Simulation summary

an O vacancy with added NH near the a-SiO₂/a-InGaZnO₄ interface (distance from interface 1 into the amorphous InGaZnO₄: 6.4 Å) was studied in HISS (remark: one site in one model; a nearby site is lower; a lower state of another sort isn't counted; a lower structure may be missing; the passivant doesn't stay bonded at the defect; includes a wider rearrangement of the stack; an unsure charge correction; not checked against measurements), where its binding energy (positive if bound) relative to a free NH radical (charge +2 before and after) equals 2.46 eV, its binding energy (positive if bound) relative to a free NH radical (Fermi level at the VBM of amorphous InGaZnO4) equals 6.90 eV and its binding energy (positive if bound) relative to a free NH radical (Fermi level at mid-gap of amorphous InGaZnO4) equals 3.61 eV.